First-principles data

crystal & system & functional & remark & result \\
\hline
undercoordinated C site (three Si neighbors, one dangling bond) to which H has been added near the boundary between SiO2 and the polar planes of 4H-SiC (model 3) & 0.9 Å deep in 4H-SiC, interface 2, C-face (000-1) 4H-SiC/SiO2 & HSE & one site in one model; a lower structure may be missing; this method missed its lab check & passivation reaction energy referenced to H2 molecules, with the Fermi level at midgap of 4H-SiC (negative = exothermic) -2.12 eV \\
an O vacancy with added H near the interface of amorphous SiO2 on amorphous InGaZnO4 & 3.3 Å into the amorphous InGaZnO4 from interface 1 & HISS & one site in one model; includes a wider rearrangement of the stack; a lower structure may be missing; the passivant doesn't stay bonded at the defect; its depth differs with its charge; not checked against measurements & E_reaction (passivation, H2 reservoir) at EF = E_midgap of amorphous InGaZnO4, negative for exothermic -1.66 eV \\